First-principles data

Q: What does r2SCAN+rVV10 give for N2H4 adsorbed on the clean Cu(111) surface (adsorbed as the whole molecule, 1.14 per square nanometre)?
A: The slab deformation energy is 0.11 eV, the adsorbate deformation energy is 0.15 eV, the E_int between the deformed adsorbate and surface is -1.25 eV, the Ec^nl contribution to E_ads is -0.27 eV, the ΔZPE of adsorption is 0.07 eV and the highest harmonic wavenumber of the adsorbate is 3479 cm-1.

Q: What does r2SCAN+rVV10 give for adsorption system of AlCl3 on hydroxylated TiO2(001) (anatase), 4.7 terminal OH nm^-2 (adsorbed as the whole molecule, 0.78 per square nanometre) (remark: the real surface's reconstruction is left out)?
A: The slab deformation energy is 0.56 eV, the adsorbate deformation energy is 0.59 eV, the E_int between the deformed adsorbate and surface is -3.37 eV, the Ec^nl contribution to E_ads is -0.27 eV, the ΔZPE of adsorption is 0.03 eV and the highest harmonic wavenumber of the adsorbate is 696 cm-1.

Q: What does r2SCAN+rVV10 give for MgCp2 adsorbed on TiN(111), with a full layer of O in the places of the next N, and H on one O in three (adsorbed as the whole molecule, 1.08 per square nanometre) (remark: an idealized termination)?
A: The slab deformation energy is 0.01 eV, the adsorbate deformation energy is 0.02 eV, the E_int between the deformed adsorbate and surface is -0.76 eV and the Ec^nl contribution to E_ads is -0.47 eV.

Task: estimate the r2SCAN+rVV10 result for SiMe4 adsorbed on amorphous InGaZnO4 with 6.9 OH per nm² (adsorbed as the whole molecule, 0.86 per square nanometre) (remark: one small patch, and a learned potential made the glass; the surface is metastable, as it has a lower form).
Answer: slab deformation energy 0.08 eV, adsorbate deformation energy 0.02 eV, E_int between the deformed adsorbate and surface -0.70 eV and Ec^nl contribution to E_ads -0.33 eV

Task: estimate the r2SCAN+rVV10 result for SiH4 on fully dehydroxylated α-quartz SiO2(0001), closed by siloxane bridges (adsorbed as the whole molecule, 0.70 per square nanometre).
Answer: slab deformation energy 0.00 eV, adsorbate deformation energy 0.00 eV, E_int between the deformed adsorbate and surface -0.17 eV, Ec^nl contribution to E_ads -0.11 eV, ΔZPE of adsorption 0.03 eV and highest harmonic wavenumber of the adsorbate 2247 cm-1

Q: What does r2SCAN+rVV10 give for GeH4 on β-Si3N4(0001) with 6.0 F and 6.0 NH per nm² (adsorbed as the whole molecule, 0.67 per square nanometre)?
A: The slab deformation energy is 0.00 eV, the adsorbate deformation energy is 0.00 eV, the E_int between the deformed adsorbate and surface is -0.26 eV, the Ec^nl contribution to E_ads is -0.17 eV, the ΔZPE of adsorption is 0.04 eV and the highest harmonic wavenumber of the adsorbate is 2180 cm-1.

Task: estimate the r2SCAN+rVV10 result for EtSH adsorbed on Ge(100)-(2×1), with one H on each dimer atom (adsorbed as the whole molecule, 0.78 per square nanometre).
Answer: slab deformation energy 0.01 eV, adsorbate deformation energy 0.00 eV, E_int between the deformed adsorbate and surface -0.32 eV and Ec^nl contribution to E_ads -0.22 eV

Task: estimate the r2SCAN+rVV10 result for BuNH2 adsorbed on amorphous HfO2 with 6.7 OH per nm² (adsorbed as the whole molecule, 0.84 per square nanometre) (remark: one small patch, and a learned potential made the glass).
Answer: slab deformation energy 0.23 eV, adsorbate deformation energy 0.04 eV, E_int between the deformed adsorbate and surface -1.78 eV and Ec^nl contribution to E_ads -0.49 eV

Q: What does r2SCAN+rVV10 give for CH4 adsorbed on monolayer MoS2 (freestanding) (adsorbed as the whole molecule, 0.72 per square nanometre)?
A: The slab deformation energy is 0.00 eV, the adsorbate deformation energy is 0.00 eV, the E_int between the deformed adsorbate and surface is -0.12 eV, the Ec^nl contribution to E_ads is -0.09 eV, the ΔZPE of adsorption is 0.02 eV and the highest harmonic wavenumber of the adsorbate is 3145 cm-1.

Q: What does r2SCAN+rVV10 give for acetylacetone (enol) adsorbed on hydroxylated α-Al2O3(0001), with 15.3 bridging OH per nm² (adsorbed as the whole molecule, 0.73 per square nanometre)?
A: The slab deformation energy is 0.05 eV, the adsorbate deformation energy is 0.01 eV, the E_int between the deformed adsorbate and surface is -0.90 eV and the Ec^nl contribution to E_ads is -0.40 eV.

Q: What does r2SCAN+rVV10 give for HfCp2Me2 adsorbed on Si(100)-(2×1), with one Cl on each dimer atom (adsorbed as the whole molecule, 0.85 per square nanometre) (remark: at best metastable, as a reacted form is lower in r2SCAN+rVV10)?
A: The slab deformation energy is 0.00 eV, the adsorbate deformation energy is 0.02 eV, the E_int between the deformed adsorbate and surface is -0.52 eV and the Ec^nl contribution to E_ads is -0.40 eV.

Q: What does r2SCAN+rVV10 give for CF3COOH on Mo(110) bearing a (2×1) half layer of O at threefold sites (adsorbed as the whole molecule, 0.89 per square nanometre) (remark: at best metastable, as a reacted form is lower in r2SCAN+rVV10)?
A: The slab deformation energy is 0.16 eV, the adsorbate deformation energy is 0.48 eV, the E_int between the deformed adsorbate and surface is -1.83 eV and the Ec^nl contribution to E_ads is -0.38 eV.